Computed values

Within DFT (r2SCAN), the (01-12) surface of TiMnCoNiSb2 (space group R3m, no. 160) is found to have a surface energy of 1.6 J/m2.
The (112) surface of barium indium bismuth fluoride (Ba2InBi2F) (space group P212121, no. 19) was studied in r2SCAN+rVV10, where its surface energy equals 0.6 J/m2.
Within r2SCAN+rVV10, the (01-13) surface of KLa2SbTe2 (space group P-3m1, no. 164) is found to have a surface energy of 0.5 J/m2.
The (010) surface of CaTi4SiN3 (space group Cmcm, no. 63) was studied in DFT (r2SCAN), where its surface energy equals 0.5 J/m2.
Within DFT (r2SCAN), the (111) surface of manganese platinum boride (MnPtB) (space group Cmcm, no. 63) is found to have a surface energy of 1.6 J/m2.
The (101) surface of GaAlSb2 (space group I-42d) was studied in r2SCAN+rVV10, where its surface energy equals 0.8 J/m2.
The (001) surface of neodymium ruthenium mercury silicide (NdRuHgSi) (space group P4/nmm, no. 129) was studied in DFT (r2SCAN), where its surface energy equals 0.5 J/m2.
The (10-14) surface of Ba4Ag2As2SeS (space group P-3m1, no. 164) was studied in r2SCAN+rVV10, where its surface energy equals 0.7 J/m2.
Within DFT (r2SCAN), the (210) surface of Sm-Pt-Al compound SmPtAl (space group Pnma, no. 62) is found to have a surface energy of 1.3 J/m2.
The (10-10) surface of hafnium titanium nitride (HfTi2N3) (space group P63/mmc, no. 194) was studied in DFT (r2SCAN), where its surface energy equals 1.9 J/m2.
The (101) surface of SrTa2O6 (space group P4/m) was studied in DFT (r2SCAN) (remark: may be polar), where its surface energy equals 1.4 J/m2.
Within DFT (r2SCAN), the (211) surface of terbium cobalt phosphide (TbCo2P) (space group Pnma, no. 62) (without spin polarization) is found to have a surface energy of 1.5 J/m2.
The (100) surface of CaPdGe3 (space group Pm-3n) was studied in DFT (r2SCAN), where its surface energy equals 0.7 J/m2.
The (30-31) surface of WRu6Si (space group P-6m2) was studied in DFT (r2SCAN), where its surface energy equals 2.7 J/m2.
Within DFT (r2SCAN), the (11-3) surface of Tl7Sc9O24 (space group P-1) is found to have a surface energy of 0.8 J/m2.
The (0001) surface of GeSi7 (space group R-3m) was studied in DFT (r2SCAN), where its surface energy equals 1.6 J/m2.
When SiC (phase not stated) is measured, the mean surface energy is 2.8 J/m² (ceramic). Within DFT (r2SCAN), the (100) surface of SiC (space group Cmc21) is found to have a surface energy of 2.4 J/m2.
Within DFT (r2SCAN), the (10-11) surface of Sc2Mg3Pb3 (space group P63/mcm) (remark: perhaps lowered by a distortion) is found to have a surface energy of 0.8 J/m2.
Within DFT (r2SCAN), the (110) surface of Sm3BCN4 (space group Imm2) is found to have a surface energy of 1.6 J/m2.
The (221) surface of A15 Mo3Ga was studied in DFT (r2SCAN), where its surface energy equals 3.0 J/m2.
Within DFT (r2SCAN), the (110) surface of Na6(BO4)(BO3) (space group P21, no. 4) is found to have a surface energy of 0.5 J/m2.
The (10-14) surface of Mg-Ni-Cu compound MgNi3Cu2 (space group R3m, no. 160) was studied in DFT (r2SCAN), where its surface energy equals 1.7 J/m2.
The (101) surface of neodymium silver chloride (NdAgCl4) (space group P4/nbm, no. 125) was studied in r2SCAN+rVV10 (remark: perhaps lowered by a distortion), where its surface energy equals 0.4 J/m2.
The (11-20) surface of Al3O3(PO4) (space group R3m, no. 160) was studied in DFT (r2SCAN), where its surface energy equals 2.4 J/m2.